First-principles data

Ga6NP5 in P3m1 | HSE (remark: doubtful: it includes the strain energy of another functional's geometry) | formation enthalpy: -0.4 eV atom⁻¹
YNi4SnAl2 in R-3m | vdW-DF2 | formation enthalpy: -0.4 eV atom⁻¹
monoclinic Zr3CoBi in P21/m | HSE | formation enthalpy: -0.3 eV atom⁻¹
trigonal dimanganese nitride (Mn2N) in P-31m | r2SCAN+rVV10 | formation enthalpy: -0.4 eV atom⁻¹
K2CoTe2 in Ibam, spins ferromagnetic | r²SCAN (remark: doubtful: it includes the strain energy of another functional's geometry) | formation enthalpy: -0.8 eV atom⁻¹
ScPtNiCu in Pmmm | WC (remark: doubtful: it includes the strain energy of another functional's geometry) | formation enthalpy: -0.7 eV atom⁻¹
trigonal Ga8N3As4Sb in P3m1 | vdW-DF-C09 (remark: doubtful: it includes the strain energy of another functional's geometry) | formation enthalpy: -0.1 eV atom⁻¹
rhombohedral zirconium diselenide (ZrSe2) in R-3m | RPA@r2SCAN | formation enthalpy: -1.5 eV atom⁻¹
rhombohedral ZnInSbSe in R3m | HSE (remark: doubtful: it includes the strain energy of another functional's geometry) | formation enthalpy: -0.4 eV atom⁻¹
TaNb2W4Ti in R-3m | r²SCAN | formation enthalpy: 0.0 eV atom⁻¹
CaIrSn2 in Cmcm | SCAN (remark: doubtful: it includes the strain energy of another functional's geometry) | formation enthalpy: -0.7 eV atom⁻¹
rhombohedral KNdSe2 in R-3m | SevenNet-0 (machine-learned potential) (remark: not the ground state) | formation enthalpy: -1.8 eV atom⁻¹